First-principles data

Within GGA-PBEsol, monoclinic AlB3Sb2As2 [Cm, No. 8] is found to have an energy of mixing ΔE_mix (reference states: AlB3As4 and AlB3Sb4, both in space group Cm) of 77.57 meV atom⁻¹.